Within TASK, V_O near the interface of orthorhombic Hf$_{0.5}$Zr$_{0.5}$O$_{2}$ with its (100) face on amorphous SiO$_{2}$ (4.6 Å into the amorphous SiO2 from interface 2, at a site bonded to 2 Si) (remark: one site in one model; not converged with the cell's size; the same calculation in HSE06 missed its lab check) is found to have an ε(+2/0) − E$_{VBM}$ (orthorhombic Hf$_{0.5}$Zr$_{0.5}$O$_{2}$) of 1.49 eV.